{"formula": "MgYNi2Si2", "sg": "P-3m1", "case": "(11-20) surface, 4.0 Å film", "xc": "MACE-MPA-0 (machine-learned potential)", "surface energy γ [J/m^2]": 1.30}
{"formula": "Cs2Y2S3Te", "sg": "P3m1", "xc": "r2SCAN+D3(BJ)", "remark": "doubtful: it includes the strain energy of another functional's geometry", "enthalpy of formation [eV/atom]": -2.08}
{"formula": "InGaAl2O6", "sg": "C2/c", "xc": "SevenNet-l3i5+D3(BJ) (machine-learned potential)", "atomic volume [Å3/atom]": 11.8}
{"formula": "LaYSn2Sb2O12", "sg": "P31m", "xc": "B1WC", "theoretical energy gap [eV]": 3.43}
{"formula": "Ba2MgUO6", "sg": "Fm-3m", "case": "N substituting for O, 1 in 18", "xc": "DFT (PBEsol)", "theoretical largest gap near E_F [eV]": 1.393, "theoretical E_gap (HOMO-LUMO) [eV]": 0.000}
{"formula": "U₂PN₂", "sg": "#164", "case": "Sb-on-P substitution, substitution level 1/6", "xc": "DFT-LDA", "DOS within ~0.4 eV of E_F [states/eV per atom]": 1.857, "spin polarization P close to the Fermi level [%]": 25.91, "total magnetic moment per cell [Bohr magnetons]": 8.015, "largest atomic spin magnetic moment [Bohr magnetons]": 0.520}
{"formula": "FePt₄Zn", "sg": "#123", "xc": "HSE06 hybrid DFT", "DOS within ~0.2 eV of E_F [states/eV per atom]": 0.345, "spin polarization P close to the Fermi level [%]": -19.19}
{"formula": "Ta₅W₄Zn", "case": "(101)-cut slab, t_film ≈ 13 Å, surface ∥ parent {510}_cubic", "xc": "HSE06 hybrid DFT", "theoretical energy gap [eV]": 0.00}